trigonal TlFeW2O8 [P-3m1, trigonal]
functional: r2SCAN+U
calculated band gap: 2.95 eV

tetragonal Sr2NiCu3Sn4 [P-4m2, tetragonal]
functional: r2SCAN
width of hyperbolic range: 0.00 eV
mean interband ε2 from 800 to 2500 nm: 32

monoclinic Ca4Cu2Zn3 [C2/m, monoclinic]
functional: r2SCAN
nearest neighbours (Cu–Zn): 2.49 Å
nearest neighbours (Ca–Cu): 2.93 Å

tetragonal Rb2Mg2BiAs [P4mm, tetragonal]
functional: r2SCAN+rVV10
mean Bader charge (Rb): 0.72 e
mean Bader charge (Mg): 1.54 e
mean Bader charge (Bi): -2.21 e
mean Bader charge (As): -2.30 e

BiSnS2Cl [C2/m]
functional: r2SCAN+rVV10
electron mass (along b): 0.21 m_e
electron mass (at 12° from [10−1]): 0.47 m_e
electron mass (at 4° from [101]): 0.65 m_e

rhombohedral Mg7Pd [R-3m, rhombohedral]
functional: r2SCAN
electrons per atom (filled shells, Pd 4d): 9.7
band centre from the Fermi level (filled shells, Pd 4d): -3.10 eV

orthorhombic La2NiCuCd4 [Amm2, orthorhombic]
functional: r2SCAN
mean Bader charge (La): 1.35 e
mean Bader charge (Ni): -0.65 e
mean Bader charge (Cu): -0.60 e
mean Bader charge (Cd): -0.36 e

trigonal calcium phosphide [P-3m1, trigonal]
functional: r2SCAN+rVV10
mean electron mass: 0.82 electron masses

rhombohedral Ta3V3Ir2 [R32, rhombohedral]
functional: r2SCAN
absorption of a small sphere in water (400 to 700 nm): 10 μm²/μm³
absorption of a small sphere in water (700 to 1350 nm): 3.0 μm²/μm³

orthorhombic MgPd2As [Cmcm, orthorhombic]
functional: r2SCAN
states at the Fermi level: 0.31 per eV per atom

monoclinic KNd2NbO6 [C2/m, monoclinic]
functional: GW (G0W0@r2SCAN)
remark: 4f levels left out
calculated least direct gap: 5.83 eV
quasiparticle weight at valence top: 0.76
quasiparticle weight at conduction bottom: 0.83

monoclinic copper niobate [C2, monoclinic]
functional: r2SCAN+U
energy above hull: 32 meV/atom
density: 5.74 g/cm³
experimental value: CuNb2O6 (phase not stated): density 5.6 g/cm³